First-principles data

Crystal, Space group, System, Theory, Calculated max. energy gap near E_F [eV], Calculated energy gap between occupied and unoccupied states [eV]
Ge11Si, C2, "silicon-site tin (Sn_Si), site fraction 1/4", HSE06 hybrid DFT, 0.715, 0.715
Bi2Ge3O9, P63/m, -, HSE06 hybrid DFT, 4.482, 4.482